Simulation summary

tetragonal Ca3Pt2Au [P4/mmm]; MACE-MPA-0 (machine-learned potential); bulk elastic modulus 62 GPa
ScAsO4 [Cmmm]; PBEsol; me* 0.32 m_e
orthorhombic YCoGa2 [Cmcm]; HSE06; formation energy -0.43 eV per atom
trigonal NaLiZnO2 [P3m1]; WC; theoretical minimum direct band gap 1.605 eV
Ca4PAsO [I4mm]; PBEsol; formation energy -1.75 eV per atom
orthorhombic SiTe [Cmc21]; r2SCAN+D4; volume 28.9 A^3/atom
hexagonal Fe3PbSb2 [P-6m2]; PBEsol; density of states within about 0.2 eV of the Fermi energy 0.905 states/eV per atom; spin polarization near the Fermi level -39.50 %; Voigt–Reuss–Hill shear modulus 45.23 GPa; polycrystalline Young's modulus (Hill) 116.2 GPa; elastic constant C11 162.2 GPa; elastic constant C12 78.46 GPa
rhombohedral La2PtAl3 [R-3m]; HSEsol; volume 20.7 A^3/atom
trigonal NaLiNb2O4 [P-3m1], 1 + 1 superlattice; r2SCAN; average lattice thermal conductivity at room temperature 20.09 W/m·K; in-plane (⊥ c) lattice thermal conductivity at room temperature 27.56 W/m·K; κL,c(300 K) 5.136 W/m·K; orientation-averaged phonon thermal conductivity at room temperature for isotopically pure material 20.25 W/m·K
InAl3P4 [P3m1], +2.25% shear strain between [0001] and [1-100]; r2SCAN (remark: without LO-TO splitting); top zone-centre optical mode 461 1/cm
monoclinic CsRbGe2F6 [Pm], on the lattice of CsKGe2F6; PBEsol; theoretical minimum direct band gap 3.461 eV
trigonal ScPd2InGa2 [P-3m1]; r2SCAN+D3(BJ); density of states within about 0.2 eV of the Fermi energy 0.464 states/eV per atom
tetragonal Rh3CuTi4 [P4/mmm]; SCAN (remark: doubtful: it includes the strain energy of another functional's geometry); formation energy -0.69 eV per atom
GaSc2Al2N5 [C2]; optPBE-vdW; volume 12.4 A^3/atom
trigonal Al3BAs3Sb [P3m1], on the lattice of Al3BP3Sb; r2SCAN; lowest optical phonon frequency at Γ (imaginary shown as negative) 35.23 1/cm
trigonal MgZn5Se6 [P3m1]; PBEsol (remark: without LO-TO splitting); top zone-centre optical mode 324 1/cm